Formula	Space group	Case	Functional	Remark	Result
orthorhombic germanium disulfide (GeS2)	Fdd2	Mg atom occupying a Ge lattice site (MgGe) (site 1 of 2), 1/12 substitution	PBEsol	-	net magnetic moment of the simulation cell (spin only) 2 Bohr magnetons; largest atomic spin magnetic moment 0.304 Bohr magnetons
monoclinic SnPbS2(010) slab	C2/m	6.2-Å-thick slab	r²SCAN	-	electron affinity (EA) 3.7 eV
Zn2HfSc	-	(110) thin film, around 9 angstroms thick, outermost hafnium swapped out for zirconium	PBEsol	-	nearest-neighbor distance averaged over all atoms 2.796 Å; z_max − z_min of the atomic positions 7.027 Å; substituent–host nearest-neighbor distance in the film 2.778 Å
Mg2InVO6	R3	neutral V vacancy, 40-atom cell	PBEsol	-	net magnetic moment of the simulation cell (spin only) 5 Bohr magnetons; largest atomic spin magnetic moment 0.555 Bohr magnetons
Cr2InCl6	P-31m	(11-20) surface, 9.3 Å film	PBEsol+DMFT	-	calculated bandgap energy 0.0 eV
tetragonal Fe7Si(100) slab	I4/mmm	9.8-Å-thick slab	HSE06	doubtful: it includes the strain energy of another functional's geometry	surface energy per unit area 2.0 J m⁻²
orthorhombic GaHg2CsSe4(010) slab	I222	12.4-Å-thick slab	MS0	-	calculated bandgap energy 2.1 eV
Hf3Ta2S2Se8	Cm	-	HSE06+D3(BJ)	-	electronic density of states near the Fermi level (within about 0.4 eV) 0.223 states/eV per atom
orthorhombic Ti2ScLiO6	Pmc2_1	Zn atom occupying a Li lattice site (ZnLi), 1/4 substitution	HSE06	-	calculated width of the largest electronic gap close to E_F 4.268 eV; calculated occupied-unoccupied gap 0.000 eV; net magnetic moment of the simulation cell (spin only) 1 Bohr magnetons; largest atomic spin magnetic moment 0.177 Bohr magnetons
rhombohedral Ni9Co3Fe4	R-3m	-	optB88-vdW	-	electronic density of states near the Fermi level (within about 0.4 eV) 0.893 states/eV per atom; spin polarization near the Fermi level -46.43 %; largest atomic spin magnetic moment 2.765 Bohr magnetons
monoclinic Hf3S4Te2	C2/m	Bi atom occupying a Hf lattice site (BiHf) (5-fold site), 1/9 substitution	HSE06+D3(BJ)	doubtful: the average over energy may be far from the value at the Fermi level itself, and can even change the other way	electronic density of states near the Fermi level (within about 0.4 eV) 0.100 states/eV per atom
scrutinyite (lead dioxide)	-	Ge atom occupying a Pb lattice site (GePb), 1/8 substitution	LAK	doubtful: it includes the strain energy of another functional's geometry	substitution energy -1.6 eV
Ga4BP4Sb	R3m	(11-20) surface, 5.7 Å film	HSE06	doubtful: it includes the strain energy of another functional's geometry	surface energy per unit area 0.5 J m⁻²
orthorhombic Cd3Mg2S5	Imm2	neutral Cd antisite on the Mg site (CdMg), supercell size: 30 atoms, reference: pure elements	PBEsol	-	formation enthalpy 1.6 eV
monoclinic Al3In2N5	C2	Zn atom occupying an Al lattice site (ZnAl) (site 1 of 2), 1/9 substitution	r²SCAN	-	lattice constant a 10.31 Å; lattice parameter b 4.654 Å; unit cell dimension c 7.292 Å; mean dopant-site bond length (CN = 4) 2.022 Å; relative change in volume per atom 1.010 %
2H-CuYO2	-	Re atom occupying an Y lattice site (ReY), 1/8 substitution	TASK	-	net magnetic moment of the simulation cell (spin only) 2 Bohr magnetons; largest atomic spin magnetic moment 1.959 Bohr magnetons
tetragonal Ru3Sc4Si(110) slab	P4/mmm	4.6-Å-thick slab	HSE06	-	workfunction 4.2 eV
SrPtO3	R-3	(10-11) surface, 9.2 Å film	r2SCAN+rVV10	-	electron affinity (EA) 4.8 eV
Heusler AlNi2V(110) slab	-	8.1-Å-thick slab	mBEEF	doubtful: it includes the strain energy of another functional's geometry	surface energy per unit area 2.2 J m⁻²
monoclinic strontium pyroniobate (Sr2Nb2O7)	C2/m	neutral missing Nb atom (VNb), supercell size: 33 atoms, reference: pure elements	PBEsol	doubtful: the cell isn't fully relaxed	formation enthalpy 13.5 eV
tetragonal dicobalt germanide (Co2Ge)	P4/nmm	(001) surface, 11.7-Å-thick slab	r²SCAN	-	net magnetization 0.9 μB per atom
Cd3SSe2	Cc	(010) surface, 19.1 Å film	OFR2	doubtful: it includes the strain energy of another functional's geometry	surface energy per unit area 0.4 J m⁻²
orthorhombic Y4C5	Pbam	Si atom occupying a C lattice site (SiC) (site 3 of 3), 1/20 substitution	SOGGA	doubtful: it includes the strain energy of another functional's geometry	substitution energy 1.7 eV
2H-niobium diselenide	P6_3/mmc	S atom occupying a Se lattice site (SSe), 1/16 substitution	r2SCAN+D3(BJ)	-	lattice constant a 3.459 Å; unit cell dimension c 12.47 Å; mean dopant-site bond length (CN = 3) 2.444 Å; relative change in volume per atom -0.749 %